First-principles data

1. TaVCu6Zn4 (I4/mmm), at 10 GPa: PBEsol volume 12 Å³ per atom
2. ordered NaSi₀.₅Ge₀.₅H₃ (Pm): MACE-MPA-0+D3(BJ) (machine-learned potential) shear modulus (Hill average) 9.49 GPa, Young's modulus (Hill average) 24.64 GPa, Poisson's ratio (Hill average) 0.298, longitudinal speed of sound in a polycrystal 4.115 km/s, transverse speed of sound in a polycrystal 2.206 km/s, elastic Debye temperature 311.9 K
3. BaB2SnO6 (R-3): PBEsol lowest optical phonon at the zone centre (negative if imaginary) 89.58 cm⁻¹
4. In₂Se₂S (Cm): evGW0@r2SCAN computed band gap 1.8 eV
5. MnCo₂Sn₄ (R-3m): PBEsol volume 17 Å³ per atom
6. HfSiO₄ (I4₁md): HSE06 computed band gap 5.1 eV; vs experimental value: HfSiO4 (amorphous): band gap 6.0 eV
7. ordered SrZr₀.₅Ti₀.₅O₃ (C2/m), -1.6% biaxial strain in the (001) plane: PBEsol lowest optical phonon at the zone centre (negative if imaginary) 77.66 cm⁻¹, mean electronic relative permittivity 5.364, long-wavelength refractive index (mean over directions) 2.316
8. ordered ZrTiGe₀.₅Si₀.₅ (P4mm): rVV10 density of states within about 0.2 eV of the Fermi level 0.902 states/eV per atom
9. KRhS₂ (P-3m1): rev-vdW-DF2 lowest optical phonon at the zone centre (negative if imaginary) 110.5 cm⁻¹
10. V₃Cu₄ (P6/mmm): HISS density of states within about 0.2 eV of the Fermi level 0.289 states/eV per atom
11. Li₂HgSnSeTe₃ (Cm), +0.8% uniaxial strain along [010]: PBEsol (remark: without LO-TO splitting) highest zone-center phonon 371 cm⁻¹
12. Cs₂TlCl₃ (Immm), +1.5% biaxial strain in the (001) plane: PET-OMAD-S+D3(BJ) (machine-learned potential) (remark: without LO-TO splitting) highest zone-center phonon 135 cm⁻¹